DFT results

Calculations on R-phase bismuth iron oxide with DFT-HSE06 yield a theoretical band-gap energy of 3.6 eV.